First-principles data

## Ca2PdZn2 (Immm)
PET-OMat-S (machine-learned potential) results
remark: without LO-TO splitting
maximum zone-center phonon frequency (no LO-TO splitting): 207 1/cm

## BaSrY2O5 (P-1), P-1-ordered, unlike-pair fraction 0%
DFT-PBEsol results
calculated energy band gap: 3.03 eV

## KMnC3N3 (Fm-3m)
SevenNet-0 (machine-learned potential) results
lowest zone-center optical phonon frequency (negative if imaginary): -35.33 1/cm

## FeAlSn (I4mm)
DFT-r2SCAN results
DOS near E_F (about ±0.2 eV): 0.168 states/eV per atom
Fermi-surface average of v_F: 6.693 10⁵ m/s
spin polarization around the Fermi energy: 95.94 %
VRH shear modulus G: 60.31 GPa
Young's modulus E in the Hill approximation: 155.8 GPa
c11: 174.4 GPa